Calculated properties

Ba₂Pt₂InSn₃ (Cm)
functional: DFT-r2SCAN
imaginary dielectric function ε2 (interband only) at 0.5 eV: 49
imaginary dielectric function ε2 (interband only) at 0.75 eV: 32
imaginary dielectric function ε2 (interband only) at 1 eV: 19
imaginary dielectric function ε2 (interband only) at 1.25 eV: 16
imaginary dielectric function ε2 (interband only) at 1.5 eV: 13
imaginary dielectric function ε2 (interband only) at 2 eV: 13

Y₅AgAl₄ (P4/mmm)
functional: DFT-r2SCAN
imaginary dielectric function ε2 (interband only) at 0.5 eV: 34
imaginary dielectric function ε2 (interband only) at 0.75 eV: 24
imaginary dielectric function ε2 (interband only) at 1 eV: 28
imaginary dielectric function ε2 (interband only) at 1.25 eV: 26
imaginary dielectric function ε2 (interband only) at 1.5 eV: 35
imaginary dielectric function ε2 (interband only) at 2 eV: 27

LaMgAg2 (Amm2)
functional: DFT-r2SCAN
imaginary dielectric function ε2 (interband only) at 3 eV: 7.7
imaginary dielectric function ε2 (interband only) at 5 eV: 5.1

orthorhombic nickel germanide
functional: DFT-r2SCAN
imaginary dielectric function ε2 (interband only) at 0.5 eV: 35
imaginary dielectric function ε2 (interband only) at 0.75 eV: 23
imaginary dielectric function ε2 (interband only) at 1 eV: 20
imaginary dielectric function ε2 (interband only) at 1.25 eV: 23
imaginary dielectric function ε2 (interband only) at 1.5 eV: 23
imaginary dielectric function ε2 (interband only) at 2 eV: 23

MnFeIrGa (F4̄3m)
functional: DFT-r2SCAN
imaginary dielectric function ε2 (interband only) at 0.5 eV: 59
imaginary dielectric function ε2 (interband only) at 0.75 eV: 49
imaginary dielectric function ε2 (interband only) at 1 eV: 28
imaginary dielectric function ε2 (interband only) at 1.25 eV: 23
imaginary dielectric function ε2 (interband only) at 1.5 eV: 21
imaginary dielectric function ε2 (interband only) at 2 eV: 22

Pd₄Pt₄Sn (I4/mmm)
functional: DFT-r2SCAN
imaginary dielectric function ε2 (interband only) at 3 eV: 11
imaginary dielectric function ε2 (interband only) at 5 eV: 5.0

Y4ZnIn3 (P4/mmm)
functional: DFT-r2SCAN
imaginary dielectric function ε2 (interband only) at 3 eV: 13
imaginary dielectric function ε2 (interband only) at 5 eV: 5.5

PdSn₂ (I4₁/acd)
functional: DFT-r2SCAN
imaginary dielectric function ε2 (interband only) at 0.5 eV: 56
imaginary dielectric function ε2 (interband only) at 0.75 eV: 44
imaginary dielectric function ε2 (interband only) at 1 eV: 40
imaginary dielectric function ε2 (interband only) at 1.25 eV: 31
imaginary dielectric function ε2 (interband only) at 1.5 eV: 31
imaginary dielectric function ε2 (interband only) at 2 eV: 31